DFT results

Within r2SCAN, a (511̄) slab of Ga₂Pd₈Te (C2/m) is found to have a surface energy γ of 1.14 J m⁻². Within r2SCAN+rVV10, a (111̄) slab of Bi₅In₅Sn₂ (C2/m) is found to have a surface energy γ of 0.42 J m⁻².